Calculated properties

Q: What does PBE+U give for NiSnF4 (C2/c)?
A: The largest spin moment on one atom is 1.840 μB.

Q: What does GFN1-xTB (tight binding) give for ordered Ga0.75Al0.25As (Amm2) (+6.75% shear strain between [100] and [010])?
A: The energy relative to the unstrained cell is 6.760 meV/atom and the shear stress is 1.357 GPa.

Task: estimate the PBE result for ordered Sn0.25Si0.75O2 (C2/m) (-2% biaxial strain in the (010) plane).
Answer: electron effective mass 0.36 electron masses

Q: What does r²SCAN+D3(BJ) give for antimony trioxide (Sb2O3) (Fd-3m) (+0.5% biaxial strain in the (001) plane)?
A: The energy relative to the unstrained cell is 0.017 meV/atom and the mean in-plane stress, positive in tension is 0.265 GPa.

Q: What does PBE+SOC give for VTi2ZrC4 (Pmmm) (-2.4% biaxial strain in the (001) plane)?
A: The density of states within about 0.2 eV of the Fermi level is 0.310 states/eV per atom.

Task: estimate the MACE-MPA-0 (machine-learned potential) result for ordered Ge0.5Sn0.5O2 (P-421m).
Answer: volume 11.1 Å³ per atom

Q: What does HSE06 give for ZrMoTe4 (P2/m)?
A: The calculated band gap is 0.00 eV.

Task: estimate the rSCAN result for a freestanding sheet of cadmium bromide (CdBr2).
Answer: ionization energy 7.67 eV

Q: What does PBE give for Ti2Fe2Hf2Ge5 (Ibam)?
A: The magnetic moment is 0.00 μB per atom.

Task: estimate the PBE result for cadmium metastannate (CdSnO3) (C2/m) (+2.4% uniaxial strain along [010], other dimensions held).
Answer: hole mass (harmonic mean over directions) 2.572 m_e, energy relative to the unstrained cell 4.433 meV/atom and uniaxial stress, positive in tension 4.220 GPa

Task: estimate the vdW-DF-cx result for ordered In0.5Ga0.5P0.5Sb0.5 (Pmm2) (+1.2% biaxial strain in the (100) plane).
Answer: volume 28.1 Å³ per atom

Q: What does revTPSS give for Ni3Pt3Fe2 (P4mm) (-1% uniaxial strain along [001])?
A: The magnetic moment is 1.17 μB per atom.